We ran HSE06+D3 on Ag2MoO4 (Fd-3m) (remark: D3 may have made this false) and found that its static dielectric constant is 9.8. When it is measured, the static permittivity is 8.08 (ceramic, microwave, sintered at 450 C).
We ran PBE0 on Eu2W3O12 (C2/c) and found that its static dielectric constant is 11.0.
When monoclinic Li2SO4·H2O (No. 4) is calculated with r2SCAN meta-GGA, the static dielectric constant is 5.2. In the lab, Li2SO4·H2O (P21) shows a static permittivity of 5.6 (298 K, epsilon11 component).
When dolomite CaMg(CO3)2 (No. 148) is calculated with revPBE, the static dielectric constant is 8.5. Experimentally, CaMg(CO3)2 (R-3) has a static permittivity of 6.8 (dolomite, at GHz frequency).